DFT results

formula, case, method, remark, average anion displacement relative to the cations [Å], effective charge per anion over the polarization reversal path [e]
polar Pca2₁ ZrO₂ containing Gd on 6.25% of cation sites together with compensating O-site vacancies on 1.56% of O sites, "(001) film, -3% biaxial strain, Zr₃₀Gd₂O₆₃ SQS cell, homogeneous polarization switching with polar and spacer layers interchanged", r2SCAN+rVV10, -, 0.544, -2.10
polar orthorhombic (Pca21) HfO2 with Ti on 6.25% of the cation sites, "(001) film at -3% biaxial strain, one quasi-random Hf30Ti2O64 cell, uniform polarization reversal with oxygen crossing the cation planes, through Pbcm", r2SCAN+rVV10, -, 0.661, -1.94
polar Pca2₁ HfO₂ containing Sr on 3.12% of cation sites together with compensating O-site vacancies on 1.56% of O sites, "(001) film, -3% biaxial strain, Hf₃₁SrO₆₃ SQS cell, homogeneous polarization switching with polar and spacer layers interchanged", r2SCAN+rVV10, -, 0.580, -2.05
polar Pca2₁ HfO₂ containing Ca on 3.12% of cation sites together with compensating O-site vacancies on 1.56% of O sites, "(001)-oriented film at 0% epitaxial strain, biaxial, one Hf₃₁CaO₆₃ special quasirandom structure, uniform switching through the Pbcm phase, oxygen ions passing through the cation planes", r2SCAN+rVV10, -, 0.693, -2.02
polar Pca2₁ Hf₀.₅Zr₀.₅O₂ containing Cd on 9.38% of cation sites together with compensating O-site vacancies on 4.69% of O sites, "σ = 0, Zr₁₅Hf₁₄Cd₃O₆₁ SQS (one configuration), homogeneous P reversal through Pbcm, O anions traversing the metal planes", r2SCAN+rVV10, the polar phase is strongly distorted; a more distorted form of the stress-free polar phase is lower, 0.799, -1.99
polar Pca2₁ HfO₂ containing Sr on 3.12% of cation sites together with compensating O-site vacancies on 1.56% of O sites, "zero stress, single Hf₃₁SrO₆₃ SQS cell, homogeneous polarization switching with polar and spacer layers interchanged", r2SCAN+rVV10, -, 0.540, -1.95
polar orthorhombic (Pca21) ZrO2 with Lu on 3.12% of the cation sites and Nb on 3.12% of the cation sites, "stress-free, one quasi-random Zr30LuNbO64 cell, uniform polarization reversal with oxygen crossing the cation planes, through Pbcm", r2SCAN+rVV10, -, 0.697, -2.02
polar Pca2₁ Hf₀.₅Zr₀.₅O₂ containing Al on 6.25% of cation sites together with compensating O-site vacancies on 1.56% of O sites, "zero external stress, single Hf₁₅Zr₁₅Al₂O₆₃ SQS cell, concerted ferroelectric switching via tetragonal geometry", r2SCAN+rVV10, the tetragonal structure is distorted, 0.463, -1.96